Calculated properties

## Si(100)-(2×1), with one OH and one H on each dimer, and every OH on the same side of the row, 1.18 nm² cell
r²SCAN+rVV10 results
HOMO level of the slab relative to vacuum: -4.92 eV
LUMO energy of the slab relative to the vacuum level: -3.38 eV

## (0001)-oriented α-quartz (SiO2) with surface fluorine at an areal density of 9.7 atoms/nm², etch step (*O)SiF3 + HF(g) + HF(g) → *OH + HF(g) + SiF4(g) (HF breaking the last Si-O back bond, with a second HF as the proton's relay; once the site has reacted with 1 HF), simulation cell of 1.44 nm²
r²SCAN+rVV10 results
remark: one edge is a state of the slab's back
E_HOMO (slab, before reaction, vs. vacuum): -9.24 eV
vacuum-referenced lowest unoccupied eigenvalue of the slab prior to the step: -2.67 eV
E_HOMO − E_vac of the slab (after the step, any gaseous product desorbed): -9.00 eV
E_LUMO of the reacted slab (E_vac = 0, any gas product removed): -2.51 eV

## amorphous Si3N4 with 4.3 NH2 and 4.3 NH per nm², etch step (*N)3SiF + HF(g) + H2O(g) → (*N)2SiF2 + *NH + H2O(g) (HF breaking the Si-N back bond, with H2O as the proton's relay), at the Si that starts bonded to F at 1.61, N at 1.74, N at 1.74 and N at 1.75 Å, whose 1.74 Å bond breaks, 1.16 nm² cell
r²SCAN+rVV10 results
remark: its edge-sharing tetrahedra may be unusually reactive; one patch of a glass that a learned potential made; one site of one small amorphous model; the surface is metastable, as it has a lower form
E_HOMO − E_vac of the slab (after the step, any gaseous product desorbed): -4.90 eV
E_LUMO of the reacted slab (E_vac = 0, any gas product removed): -0.88 eV
outward dipole difference per cell, μ_final − μ_initial, between the surfaces after and before the step, with any gaseous product desorbed: -0.14 e Å